{"formula": "orthorhombic germanium selenide", "case": "Bi on the Se site", "xc": "HSE06", "shortest Bi–Ge bond length, q = +1 [Å]": 2.75, "Bi off-site displacement, q = +1 [Å]": 0.41, "shortest Bi–Ge bond length, q = 0 [Å]": 2.75, "Bi off-site displacement, q = 0 [Å]": 0.11, "shortest Bi–Ge bond length, q = -1 [Å]": 2.73, "Bi off-site displacement, q = -1 [Å]": 0.20}